r2SCAN predicts that MgZr5ScSn in Amm2 has a mean Sc–neighbor distance (12 nearest neighbors) of 3.172 Å. r2SCAN predicts that MgScRuIrZn2 in P1 has a mean Sc–neighbor distance (12 nearest neighbors) of 2.826 Å. r2SCAN gives LaScPd10Ge4 in C2/m a mean Sc–neighbor distance (12 nearest neighbors) of 3.171 Å and a mean La–neighbor distance (12 nearest neighbors) of 3.239 Å.